Simulation summary

LDA predicts that Zn8S6SeTe in No. 160 (remark: doubtful: it includes the strain energy of another functional's geometry) has an energy of formation of -0.80 eV per atom.